Simulation summary

[PET-MAD-S 1.6 (machine-learned potential)] Rb2PbO3 (Cmc2_1), -1% (001) biaxial strain: energy difference ΔE with respect to the unstrained lattice = 1.169 meV atom⁻¹, average in-plane stress (σ_xx + σ_yy)/2 (tensile > 0) = -0.954 GPa
[SevenNet-0 (machine-learned potential)] HfNbTi2O8 (Cmm2), +4.5% shear strain between [100] and [001]: energy difference ΔE with respect to the unstrained lattice = 6.373 meV atom⁻¹, shearing stress = 3.914 GPa
[rigid-ion Morse (force field)] Mg3ZnO4 (R-3m), -0.5% uniaxial strain along [0001]: energy difference ΔE with respect to the unstrained lattice = 0.182 meV atom⁻¹, longitudinal stress in uniaxial tension (+) or compression (−) = -1.299 GPa
[PET-OMAD-S (machine-learned potential)] ScNi6AsP3 (P-6m2), -2.4% [0001] uniaxial strain: energy difference ΔE with respect to the unstrained lattice = 3.982 meV atom⁻¹, longitudinal stress in uniaxial tension (+) or compression (−) = -4.371 GPa
[GGA-PBEsol] AlB3N2P2, free-standing 2D crystal, biaxially strained in plane by -1.5%: energy difference ΔE with respect to the unstrained lattice = 6.970 meV atom⁻¹, mean in-plane 2D stress (positive = tensile) = -3.520 N/m
[DFT-LDA] In2BSbAs2 (Imm2), -0.75% (001) biaxial strain: energy difference ΔE with respect to the unstrained lattice = 0.935 meV atom⁻¹, average in-plane stress (σ_xx + σ_yy)/2 (tensile > 0) = -0.844 GPa
[SevenNet-0 (machine-learned potential)] cubic GaAs, +1% (001) biaxial strain: energy difference ΔE with respect to the unstrained lattice = 1.219 meV atom⁻¹, average in-plane stress (σ_xx + σ_yy)/2 (tensile > 0) = 0.817 GPa
[PET-MAD-S 1.6 (machine-learned potential)] CuGaW2O8 (P2), applied [001]–[010] shear of +0.75%: energy difference ΔE with respect to the unstrained lattice = 0.088 meV atom⁻¹, shearing stress = 0.418 GPa
[GGA-PBE] V2O5, free-standing 2D crystal, uniaxial ε = +3% along the shortest lattice translation: energy difference ΔE with respect to the unstrained lattice = 4.836 meV atom⁻¹, uniaxial stress (tension positive) = 1.842 N/m
[GGA-PBEsol] MgCdIn4O8 (F-43m), -2% [110] uniaxial strain: energy difference ΔE with respect to the unstrained lattice = 2.581 meV atom⁻¹, longitudinal stress in uniaxial tension (+) or compression (−) = -2.924 GPa
[GGA-PBE] thortveitite-type Mg2As2O7 (C2/m), +2% biaxial strain in the (001) plane: energy difference ΔE with respect to the unstrained lattice = 3.920 meV atom⁻¹, average in-plane stress (σ_xx + σ_yy)/2 (tensile > 0) = 2.676 GPa
[r2SCAN meta-GGA] BaSrHf2O6 (Imm2), applied [100]–[010] shear of +3.38%: energy difference ΔE with respect to the unstrained lattice = 4.568 meV atom⁻¹, shearing stress = 3.195 GPa
[DFT-LDA] Ba3SrTa2O9 (P-3m1), -4.5% (0001) biaxial strain: energy difference ΔE with respect to the unstrained lattice = 41.03 meV atom⁻¹, average in-plane stress (σ_xx + σ_yy)/2 (tensile > 0) = -10.39 GPa
[PET-MAD-S 1.6 (machine-learned potential)] Zn5SSe2Te2 (R3m), [11-20] axis strained by +2.4%, remaining dimensions unchanged: energy difference ΔE with respect to the unstrained lattice = 4.119 meV atom⁻¹, longitudinal stress in uniaxial tension (+) or compression (−) = 2.217 GPa
[PET-OMat-S (machine-learned potential)] Ge2Si3C5 (P3m1), +3% (0001) biaxial strain: energy difference ΔE with respect to the unstrained lattice = 29.95 meV atom⁻¹, average in-plane stress (σ_xx + σ_yy)/2 (tensile > 0) = 13.39 GPa
[GGA-PBE] GaAlN2O8 (C2), -0.8% (001) biaxial strain: energy difference ΔE with respect to the unstrained lattice = 0.557 meV atom⁻¹, average in-plane stress (σ_xx + σ_yy)/2 (tensile > 0) = -0.632 GPa